Calculated properties

Q: What does evGW0@r2SCAN give for wurtzite-stannite CdCu2S4Si?
A: The theoretical largest Eg near the Fermi energy is 1.828 eV and the theoretical energy gap between occupied and unoccupied states is 1.828 eV.
In experiments on CdCu2S4Si (Pmn21), the band gap is 2.45 eV (wurtz-stannite, 300 K, indirect).